DFT results

| formula | symmetry | functional | result |
|---|---|---|---|
| GaVO4 | P2/c | DFT-r2SCAN | electronic contribution to the dielectric constant 3.33; wavenumber of the lowest optical phonon at the Γ point 48 cm^-1; maximum phonon frequency ω<sub>max</sub> at Γ (with NAC) 1014 cm^-1 |
| WRu<sub>2</sub>O<sub>6</sub> | Pna2<sub>1</sub> | r²SCAN+U | E<sub>form</sub> -1.57 eV per atom |